1. Ti-doped polar orthorhombic HfO₂ (Pca2₁) with Ti on 9.38% of cation sites, cell and ions relaxed to zero stress, single Hf₂₉Ti₃O₆₄ SQS cell: HSE06 hybrid DFT (remark: not checked against measurements) mean optical dielectric constant 4.53
2. tetragonal (P42/nmc) Hf0.5Zr0.5O2 with P on 12.5% of the cation sites and compensating vacancies on 3.12% of the cation sites, stress-free, one quasi-random Zr14Hf13P4O64 cell: r2SCAN+rVV10 (remark: not checked against measurements; the tetragonal cell is distorted, and is tetragonal only on average) mean optical dielectric constant 4.55
3. Si-doped tetragonal Hf₀.₅Zr₀.₅O₂ (P42/nmc) with 6.25% of the cation sites substituted, polar-phase (001) in-plane lattice, ε_∥ = +1%, this phase in its lowest-energy epitaxial orientation, single quasirandom Hf₁₅Zr₁₅Si₂O₆₄ supercell: r2SCAN meta-GGA (remark: not checked against measurements; the tetragonal cell is distorted, and is tetragonal only on average) mean optical dielectric constant 4.71
4. monoclinic (P21/c) HfO2 with Yb on 12.5% of the cation sites and compensating vacancies on 3.12% of the O sites, stress-free, one quasi-random Hf28Yb4O62 cell: r2SCAN+rVV10 (remark: not checked against measurements) mean optical dielectric constant 4.44
5. Zr:HfO₂ (monoclinic P21/c, 25% cation substitution, adjacent cation planes ⊥ polar-phase a axis filled in sequence), unstrained Hf₂₄Zr₈O₆₄ supercell: r2SCAN meta-GGA (remark: not checked against measurements) mean optical dielectric constant 4.63
6. P21/c monoclinic phase of ZrO₂ with B dopants at 12.5% of cation sites and charge-neutralizing O vacancies at 3.12% of sites, cell and ions relaxed to zero stress, single Zr₂₈B₄O₆₂ SQS cell: HSE06 hybrid DFT (remark: not checked against measurements) mean optical dielectric constant 4.21
7. Ti-doped tetragonal Hf₀.₅Zr₀.₅O₂ (P42/nmc) with 6.25% of the cation sites substituted, polar-phase (001) in-plane lattice, ε_∥ = -1%, this phase in its lowest-energy epitaxial orientation, single quasirandom Hf₁₅Zr₁₅Ti₂O₆₄ supercell: r2SCAN+rVV10 (remark: not checked against measurements) mean optical dielectric constant 5.00
8. polar orthorhombic (Pca21) Hf0.5Zr0.5O2 with Ba on 6.25% of the cation sites and Ta on 12.5% of the cation sites, stress-free, one quasi-random Hf13Zr13Ta4Ba2O64 cell: r2SCAN meta-GGA (remark: not checked against measurements) mean optical dielectric constant 4.96